Calculated properties

Q: What does binary-encounter-Bethe (BEB) theory on G0W0 levels//ωB97X-D3(BJ) give for gaseous Fe(allyl) (name: (allyl)iron) (remark: not checked against measurements; a ground state's spin is unsure)?
A: The total electron-impact ionization cross section at the peak is 12.3 Å² and the electron energy at which the ionization cross section peaks is 74 eV.

Q: What does r2SCAN+rVV10 give for an N atom (bonded to 2 C and Zr; one of 2 alike) of intact adsorbed ZrCp(NMe2)3 on fluorinated monoclinic HfO2(-111) with a surface F density of 18.3 × 10¹⁴ cm⁻² (areal coverage of 0.76 per square nanometer) (remark: the surface is metastable, as it has a lower form; partly dissociated, with a bond stretched by over 18%; a bond of the surface opens)?
A: The bond distance R(N–C) is 1.45 Å, the bond distance R(N–Zr) is 2.07 Å and the height z (z = 0 at the top heavy atom of the adsorbate-free surface) is 4.3 Å.

Q: What does r2SCAN ΔSCF on r2SCAN+rVV10 geometries give for an F atom (bonded to Ga of the surface) of reacted ClF3 (split into Cl (on As), F (on As) and 2 × F (on Ga)) on pristine GaAs (110) facet (areal coverage of 0.74 per square nanometer) (remark: not checked against measurements; other products may be lower)?
A: The F 1s CLS relative to gas-phase ClF3 (F bonded to Cl, averaged over 3 atoms) is -4.41 eV, the initial-state F 1s core-level shift vs. F bonded to Cl in gas-phase ClF3, averaged over 3 such atoms is -2.58 eV and the final-state component of the F 1s core-level shift (CLS) vs. F bonded to Cl in gas-phase ClF3, mean of 3 such atoms is -1.83 eV.

Task: estimate the HSE06 ΔSCF on r2SCAN geometries result for an In atom (neighbours O at 2.04, 2.10, 2.10, 2.21, 2.30 and 2.32 Å; nearest metal Ga at 2.85 Å; 3.93 Å from the defect) at an O vacancy (charge +2; the missing O was bonded to 1 In and 2 Ga; nearest metals Ga at 1.7 Å, Ga at 1.8 Å, In at 2.1 Å, Ga at 2.9 Å and Ga at 3.2 Å) in indium gallium oxide (amorphous, 1 In per 1 Ga) (remark: not checked against measurements; a learned potential made the glass; includes a lasting rearrangement of the glass; without the cell's charged background, about 0.2 eV higher per unit of positive charge).
Answer: In 3d XPS binding energy shift vs. the mean over In atoms in the defect-free film -0.08 eV

Q: What does harmonic transition-state theory on optB88-vdW//rev-vdW-DF2 give for the reaction Hf(NH)I3* + H* → Hf(NH)I2* + HI* on the Hf/N-terminated HfN(100) surface (remark: the same calculation in rev-vdW-DF2 missed its lab check on barriers; freeing the products takes more than this barrier; a reactant or product has no intact minimum)?
A: The log₁₀(k_1/s⁻¹), forward step, per site with θ = 1 for each adsorbed reactant, T = 200 °C is -18.5, the log₁₀(k_1/s⁻¹), forward step, per site with θ = 1 for each adsorbed reactant, T = 300 °C is -13.0 and the log₁₀(k_1/s⁻¹), forward step, per site with θ = 1 for each adsorbed reactant, T = 400 °C is -9.1.

Q: What does rev-vdW-DF2 give for the reaction Pt(CH3)3(Cp)* → Pt(cyclo[CCHCHCHCH])(CH3)3* + H* on Si-terminated PtSi(011) (axes b < a < c) precovered with 5.7 Cl per nm² (supercell area of 1.58 nm²) (remark: this method missed its lab check on clean surfaces' barriers; the surface itself rearranges; the layer rearranges into a higher form than its reference, and a lower one may exist; it binds differently on the clean surface)?
A: The change in transition-state energy from the clean surface, with both energies relative to the gas is 1.08 eV.

Q: What does rev-vdW-DF2 give for an ordered monolayer of the carboxylic acid C8H8O2 (R-COOH → RCOO* + ½ H2, R = benzyl) on clean aluminum (111) surface (4.84 molecules per square nanometre, with 2 in the computational cell) (remark: not checked against measurements; a thicker slab binds a little more weakly)?
A: The grafting energy per molecule from the vapour onto the ungrafted surface (favourable when negative) is -2.08 eV and the reaction energy per unit area relative to the uncoated surface and gas-phase molecules (negative = favorable) is -10.1 eV/nm².

Q: What does r2SCAN ΔSCF give for a Ga atom (with a share of the trapped electrons; neighbours O at 1.91, 1.91 and 1.94 Å; nearest metal Ga at 2.45 Å; 1.66 Å from the defect) at an O vacancy holding one H (charge -1; as H on metal; the missing O was bonded to 3 Ga; nearest metals Ga at 1.5 Å, Ga at 1.7 Å, Ga at 2.0 Å, Ga at 3.1 Å and Ga at 3.3 Å) in amorphous Ga2O3 (remark: not checked against measurements; a learned potential made the glass; metals trap two of the electrons; without the cell's charged background, about 0.2 eV higher per unit of positive charge)?
A: The Ga 2p XPS binding energy shift vs. the mean over Ga atoms in the defect-free film is -0.69 eV.

Task: estimate the r2SCAN result for an O vacancy near the SiO2/Si0.5Ge0.5(001) interface, with Si0.5Ge0.5 strained to Si (0.9 Å into the Si0.5Ge0.5 from interface 1, total charge 0, reaction: Si-Si + HCl → Si-Cl + H-Si) (remark: one path at one site in one model; not checked against measurements).
Answer: E_a (forward) 0.51 eV, E_a,rev 1.82 eV and reaction energy, ΔE -1.32 eV

Q: What does LC-ωPBE-D3(BJ)/SMD//B3LYP-D4 give for the aqueous cleavage of the Si-O bond of Si(OSiH3)2(CH3)-OSiH3 (a cluster model of a low-k organosilicate) by water (helped by acetic acid) (extra explicit waters: 3, etchant: 1 M, mechanism: associative) (remark: this method missed its lab check; in ωB97M-V/SMD it lies below a neighboring minimum, so is no barrier from that side)?
A: The Gibbs energy of activation Δ‡G for TS1 measured from the isolated reactants (formation of the Si-O bond, 25 °C) is 76.1 kJ mol⁻¹.

Task: estimate the LAK ΔSCF on r2SCAN geometries result for an O atom (bonded to 3 Al at 1.77 to 1.87 Å; 3.3 Å from the defect's centre; 5.4 Å into the amorphous Al2O3 from the electrode's outer plane) at an O vacancy (2.2 Å into the amorphous Al2O3 from the electrode's outer plane) in a stack of amorphous Al2O3 between TiN(001) electrodes (remark: atoms' shifts narrowly missed their lab check; one small model of the interface; the stack has a lower, rebuilt form; the shift's zero is unsure by a few tenths of an eV).
Answer: O 1s binding energy shift with respect to the average in defect-free amorphous Al2O3 at 3–5.5 Å from the metal -0.19 eV

Task: estimate the transition-state theory with Eckart tunneling on PBE0-D3(BJ)//ωB97X-D3(BJ) result for the gas-phase protolysis GeH4 + CH3CH(CH3)OH → GeH3OCH(CH3)2 + H2 (remark: the same calculation in ωB97M-V missed its lab check on rates).
Answer: log10 rate constant (cm3 molecule-1 s-1, 100 °C, high-P limit) -36.5, log10 rate constant (cm3 molecule-1 s-1, 200 °C, high-P limit) -31.8, log10 rate constant (cm3 molecule-1 s-1, 300 °C, high-P limit) -28.6 and log10 rate constant (cm3 molecule-1 s-1, 400 °C, high-P limit) -26.3

Q: What does HSE06 on r2SCAN geometries give for Hf on Si's site at the 90° Shockley partial in Si (Fd-3m) (Burgers vector 1/6⟨112⟩, line along ⟨110⟩, glide plane (111), core structure: glide set, with the single-period reconstruction, one defect per 15.4 Å of line) (remark: not checked against measurements)?
A: The ground-state charge of the core-segregated defect with E_F at the middle of the band gap is 0.00 e, the stable q (bulk site, E_F − E_V = E_g/2) is 0.00 e, the 0/-1 charge-state transition energy at the dislocation core, referenced to the bulk valence band edge is 0.75 eV and the -1/-2 charge-state transition energy at the dislocation core, referenced to the bulk valence band edge is 0.85 eV.

Q: What does HSE06 ΔSCF on r2SCAN+rVV10 geometries give for a Hf atom (in C8H25HfN4; bonded to 4 N, and to 2 O of the surface) of reacted Hf(NMe2)4 (turned into C8H26HfN4O (with H2O from the slab, on Ge and O)) on Ge(100)-(2×1) slab with one OH at the same end of every dimer in a row and one H at the opposite end (areal coverage of 0.78 per square nanometer) (remark: its lab check passed, but had no case like this; its calibration, in a metal, may not carry over; other products may be lower; less sure for a transition metal in a compound)?
A: The BE(Hf 4f7/2) relative to E_vac of the surface prior to adsorption (single-line experimental calibration) is 19.96 eV.

Q: What does r2SCAN+rVV10 give for a short-circuited Mo(110)/wurtzite Al0.67Sc0.33N(0001)/Mo(110) capacitor (8 cation planes thick, ordered alloy with zigzag chains of the rarer cation, bcc Mo strained to fit the film, abrupt single-domain model, polarized from bottom to top, with one N vacancy in the layer of cation plane 6 from the bottom, one per 83 Å², neutral cell) (remark: not checked against measurements)?
A: The defect formation energy of the vacancy (chemical potential from N2 at 0 K, no correction applied) is 4.67 eV, the electrons transferred from defect to bottom-electrode atoms (Bader) is 0.16 and the number of electrons accepted from the defect by the atoms of the top electrode itself, from Bader charge analysis is 0.08.

Q: What does r2SCAN+rVV10 give for the band of the skeletal bend at CH bonded to two C and three Mo (the 3rd highest in wavenumber of 5 such; one mode per cell) at the reacting site after the step Pt(MeCp)Me3 → Pt(MeCp)Me2* + Me* on pristine Mo(110) (1.1 nm² surface cell) (remark: not checked against measurements; other bonds also changed, which the equation doesn't show; the product may have lower forms)?
A: The surface-normal component of the infrared intensity per cell is 0.6 km/mol.

Q: What does rev-vdW-DF2 give for an ordered monolayer of the carboxylic acid C3H6O2 (R-COOH → RCOO* + ½ H2, R = ethyl) on bare NiAl(110) (4.33 molecules per nm², 1 per cell)?
A: The mean number of adsorbate–substrate bonds is 2 per molecule and the average O–Al bond length (molecule–surface) is 1.90 Å.

Task: estimate the optB88-vdW//rev-vdW-DF2 result for CH3OH* on Ru(10-15) at an acac precoverage of 1.8 nm⁻² (1.69 nm² cell, acac: acetylacetonate) (remark: the same calculation in rev-vdW-DF2 missed its lab check on clean surfaces; the clean surface's cell may differ in width).
Answer: E_ads − E_ads(clean surface), positive if weaker -0.39 eV

Q: What does r2SCAN+rVV10 give for the etch step *SnCl2 + HCl(g) → *SnCl2-Cl + H (on 1 O) (HCl splitting its H-Cl bond; once the site has reacted with 2 HCl) on bare (110) surface of rutile SnO2 (cell area 1.29 nm²) (remark: not checked against measurements; sensitive to the slab's thickness)?
A: The reactant adsorption energy (negative if bound) is -0.33 eV.

Q: What does r2SCAN give for hexagonal IrAl3 (No. 194) (Na3As-type, uniaxial tension along [2-1-10], other stress components relaxed) (remark: past the first instability in r2SCAN)?
A: The lowest normal-mode frequency of a small supercell at tensile strain ε = 5% (centre-of-mass translations omitted, negative for an unstable mode) is -1.17 THz, the lowest normal-mode frequency of a small supercell at tensile strain ε = 10% (centre-of-mass translations omitted, negative for an unstable mode) is -2.95 THz and the lowest normal-mode frequency of a small supercell at tensile strain ε = 17.5% (centre-of-mass translations omitted, negative for an unstable mode) is -4.02 THz.

Task: estimate the ωB97X-D3(BJ) result for the vapor-phase conversion of W(CH3)6 and SiH2Cl2 into W(CH3)5Cl and SiH2ClCH3 by exchange of ligands.
Answer: reaction entropy ΔS_r (298 K, 1 bar) 7.6 J/(mol K) and reaction zero-point energy change ΔE_ZPE 3.3 kJ mol⁻¹

Q: What does transition-state theory on r2SCAN+rVV10 give for the reaction O-H* + Si2Cl6 → O-Si(SiCl3)Cl2* + HCl (first ligand exchange; SiCl3 = trichlorosilyl) on dried amorphous SiO2, with strained, exposed Si and 1.4 free OH per nm² (cell area 1.45 nm²) (remark: this method missed its lab check on barriers; one patch of a glass that a learned potential made)?
A: The log10 of the reaction rate per free site (s⁻¹) from the gas phase at 1 Torr and 100 °C is -2.9, the log10 of the reaction rate per free site (s⁻¹) from the gas phase at 1 Torr and 200 °C is -2.5, the log10 of the reaction rate per free site (s⁻¹) from the gas phase at 1 Torr and 300 °C is -2.3 and the log10 of the reaction rate per free site (s⁻¹) from the gas phase at 1 Torr and 400 °C is -2.1.

Q: What does ωB97M-V//ωB97X-D3(BJ) give for the gas-phase reaction of CpRu(CO)2Et with BCl3 to give CpRu(CO)2Cl and BCl2CH2CH3 (remark: not checked against measurements)?
A: The ΔH_rxn at 298 K is -41.5 kJ mol⁻¹, the ΔG_rxn (100 °C, 1 bar) is -48.5 kJ mol⁻¹, the ΔG_rxn (200 °C, 1 bar) is -50.0 kJ mol⁻¹, the ΔG_rxn (300 °C, 1 bar) is -51.5 kJ mol⁻¹ and the ΔG_rxn (400 °C, 1 bar) is -52.9 kJ mol⁻¹.

Q: What does r2SCAN give for Ge-for-Nb substitution in amorphous NbN (averaged over sites) (remark: not checked against measurements; a learned potential made the glass; some hops differ from the host atom's; other atoms move most in some hops; some hops don't start from their lowest state; sites were chosen for an easy hop of the host's atom)?
A: The ΔQ relative to Nb self-diffusion (ΔE_m − E_b, vacancy mechanism, E_b > 0 for attraction) is -0.47 eV.